[WC] Co3Ag (Pm-3m) (remark: doubtful: it includes the strain energy of another functional's geometry): energy of mixing from Ag and Co in the Fm-3m structure = 356.2 meV/atom